Simulation summary

With r2SCAN+rVV10, we obtain for cubic YZr₂Sn in Fm3̄m a formation enthalpy of -0.1 eV atom⁻¹.